Calculated properties

We ran r2SCAN+rVV10 on BiOI (R-3m) and found that its net magnetic moment μ is 0.0 μ_B/atom.
When RbKSiF₆ (P6₃mc) is calculated with DFT (r2SCAN), the net magnetic moment μ is 0.0 μ_B/atom.
When Mn₃Cu₃GeAs₂ (P-62m) is calculated with DFT (PBE), the net magnetic moment μ is 0.0 μ_B/atom.
We ran DFT (PBE) on Ba3MnTe4Br (I4/mcm) and found that its net magnetic moment μ is 0.4 μ_B/atom.
When SrPt₂Sb₂ (P4/nmm) is calculated with r2SCAN+rVV10, the net magnetic moment μ is 0.0 μ_B/atom.
When Ca2Ni2O5 (Pbam) is calculated with r2SCAN+U, the net magnetic moment μ is 0.2 μ_B/atom.
We ran r2SCAN+rVV10 on HeAlF3 (Pm-3m) and found that its net magnetic moment μ is 0.0 μ_B/atom.
We ran DFT (r2SCAN) on Na₆CaSeS₃ (P6₃mc) and found that its net magnetic moment μ is 0.0 μ_B/atom.